## SrCaNb2O6 [I-42m], (100) surface, 5.6 Å film
HSE12s results
E_vac − E_F: 2.78 eV

## SiO2 (silica) [I41/amd]
WC results
computed band-gap energy: 5.88 eV
experimental value: SiO2 (phase not stated): band gap = 9.0 eV (300 K)

## Sr2ZnS3 [Pnma], P atom occupying a S lattice site (P_S) (site 2 of 3), 1 in 24
DFT-HSE06 results
substitutional energy: 3.18 eV

## BaHg2 [Imma]
DFT-PBEsol results
computed band-gap energy: 0.00 eV

## Y2NiSi2 [C2/m], (010) surface, 8.3 Å film
vdW-DF3-opt2 results
E_vac − E_F: 3.83 eV

## CoZnSn [Ama2]
MACE-MPA-0 (machine-learned potential) results
V/N: 17.3 Å^3/atom

## WRh2Cu [I4/mmm], (100) surface, 3.9 Å film
DFT-PBEsol results
D(E) averaged from about 0.2 eV below to about 0.2 eV above E_F: 1.194 states/eV per atom

## YSi2 [P6/mmm]
DFT (LDA) results
D(E) averaged from about 0.4 eV below to about 0.4 eV above E_F: 0.531 states/eV per atom